Crystal	Space group	Theory	Result
AuRbTe	Pmma, orthorhombic	r2SCAN+rVV10	number of 4p electrons per rubidium atom in filled states 6.0; normalized first moment of the occupied Rb 4p projected density of states about the VBM -11.49 eV; number of 5d electrons per gold atom in filled states 9.8; normalized first moment of the occupied Au 5d projected density of states about the VBM -3.88 eV; number of 5s electrons per tellurium atom in filled states 1.8; normalized first moment of the occupied Te 5s projected density of states about the VBM -10.91 eV
NaZnIn(SO4)3	R3c	r²SCAN	number of 3d electrons per zinc atom in filled states 10; normalized first moment of the occupied Zn 3d projected density of states about the VBM -3.66 eV; number of 5s electrons per indium atom in filled states 0.5; normalized first moment of the occupied In 5s projected density of states about the VBM -7.62 eV; number of 5p electrons per indium atom in filled states 0.8; normalized first moment of the occupied In 5p projected density of states about the VBM -6.12 eV